Simulation summary

formula; space group; method; estimated energy of Eu²⁺'s lowest 4f-5d absorption [eV]
monoclinic NaBaThF7; P2_1/m; r²SCAN+U ΔSCF, scaled to measurement; 3.36
tetragonal SrAl2S4; I422; r²SCAN+U ΔSCF, scaled to measurement; 2.93